Calculated properties

Formula & System & Method & Remark & Result \\
\hline
gaseous TiCpF3 & name: (cyclopentadienyl)trifluorotitanium & binary-encounter-Bethe (BEB) theory on G0W0 levels//ωB97X-D3(BJ) & not checked against measurements & total electron-impact ionization cross section at 12 eV 0.443 Å²; total electron-impact ionization cross section at 15 eV 1.31 Å²; total electron-impact ionization cross section at 20 eV 4.67 Å²; total electron-impact ionization cross section at 30 eV 10.2 Å²; total electron-impact ionization cross section at 50 eV 15.4 Å²; total electron-impact ionization cross section at 70 eV 17.1 Å² \\
gaseous BMe3(AsH3) & name: (arsine)trimethylboron & binary-encounter-Bethe (BEB) theory on G0W0 levels//ωB97X-D3(BJ) & not checked against measurements & total electron-impact ionization cross section at 12 eV 0.512 Å²; total electron-impact ionization cross section at 15 eV 2.45 Å²; total electron-impact ionization cross section at 20 eV 6.86 Å²; total electron-impact ionization cross section at 30 eV 12.8 Å²; total electron-impact ionization cross section at 50 eV 16.9 Å²; total electron-impact ionization cross section at 70 eV 17.4 Å² \\
gaseous NHCl2 & name: dichloroamine & binary-encounter-Bethe (BEB) theory on G0W0 levels//ωB97X-D3(BJ) & not checked against measurements & total electron-impact ionization cross section at 12 eV 0.162 Å²; total electron-impact ionization cross section at 15 eV 1.18 Å²; total electron-impact ionization cross section at 20 eV 3.22 Å²; total electron-impact ionization cross section at 30 eV 6.10 Å²; total electron-impact ionization cross section at 50 eV 8.52 Å²; total electron-impact ionization cross section at 70 eV 9.00 Å² \\
gaseous GeMe3(OCH2CF3) & name: trimethyl(2,2,2-trifluoroethoxy)germane & binary-encounter-Bethe (BEB) theory on G0W0 levels//ωB97X-D3(BJ) & not checked against measurements & total electron-impact ionization cross section at 12 eV 0.351 Å²; total electron-impact ionization cross section at 15 eV 1.66 Å²; total electron-impact ionization cross section at 20 eV 5.79 Å²; total electron-impact ionization cross section at 30 eV 12.7 Å²; total electron-impact ionization cross section at 50 eV 19.2 Å²; total electron-impact ionization cross section at 70 eV 21.1 Å² \\
gaseous Al(CH2tBu)Cl2 & name: dichloro(neopentyl)aluminium & binary-encounter-Bethe (BEB) theory on G0W0 levels//ωB97X-D3(BJ) & not checked against measurements & total electron-impact ionization cross section at 12 eV 0.258 Å²; total electron-impact ionization cross section at 15 eV 2.88 Å²; total electron-impact ionization cross section at 20 eV 8.65 Å²; total electron-impact ionization cross section at 30 eV 16.6 Å²; total electron-impact ionization cross section at 50 eV 22.8 Å²; total electron-impact ionization cross section at 70 eV 23.9 Å² \\
gaseous CoOBr & name: bromooxocobalt & binary-encounter-Bethe (BEB) theory on Hartree-Fock orbitals with an ωB97M-V threshold & not checked against measurements; its ionization threshold is unsure & total electron-impact ionization cross section at 12 eV 0.367 Å² \\
gaseous SiF4(py) & name: tetrafluoro(pyridine)silicon & binary-encounter-Bethe (BEB) theory on G0W0 levels//ωB97X-D3(BJ) & not checked against measurements & total electron-impact ionization cross section at 12 eV 0.183 Å²; total electron-impact ionization cross section at 15 eV 1.04 Å²; total electron-impact ionization cross section at 20 eV 4.20 Å²; total electron-impact ionization cross section at 30 eV 10.2 Å²; total electron-impact ionization cross section at 50 eV 16.3 Å²; total electron-impact ionization cross section at 70 eV 18.3 Å² \\
gaseous ReOF3 & name: trifluorooxorhenium & binary-encounter-Bethe (BEB) theory on G0W0 levels//ωB97X-D3(BJ) & not checked against measurements & total electron-impact ionization cross section at 12 eV 0.105 Å²; total electron-impact ionization cross section at 15 eV 0.353 Å²; total electron-impact ionization cross section at 20 eV 1.84 Å²; total electron-impact ionization cross section at 30 eV 4.72 Å²; total electron-impact ionization cross section at 50 eV 7.68 Å²; total electron-impact ionization cross section at 70 eV 8.89 Å² \\